Computed values

Q: What does DFT-r2SCAN give for 4H-silicon carbide (initial symmetry P63mc)?
A: The energy difference ΔE with respect to the C2 phase is -819.1 meV per atom.

Q: What does BKS (force field) give for β-quartz silica?
A: The energy difference ΔE with respect to the C2 phase is -209.0 meV per atom.